Calculated properties

MoFeGa (P-62m), point defect Ti_Mo, on 1 of 9 sublattice sites by rev-vdW-DF2 (remark: doubtful: the average over energy may be far from the value at the Fermi level itself, and can even change the other way) => D(E) averaged from about 0.4 eV below to about 0.4 eV above EF 0.547 states/eV per atom
ordered Ge0.125Si0.875 (Pmm2), point defect As_Si (site 2 of 5), on 1 of 28 sublattice sites by DFT-r2SCAN => lattice parameter a 6.361 angstrom, unit-cell parameter b 7.704 angstrom, unit-cell parameter c 6.697 angstrom, average bond length at the dopant site (4 nearest neighbors) 2.432 angstrom, volume change per atom 0.345 %
tetragonal tungstic oxide (P4/nmm), point defect Li_W, on 1 of 8 sublattice sites by MGGAC => total magnetic moment per cell 1 μB, maximum site-projected spin moment 1.399 μB
TaRu2(0 0 1) surface (I41/amd), thickness t = 18.0 Å by r2SCAN+SOC => workfunction 4.9 eV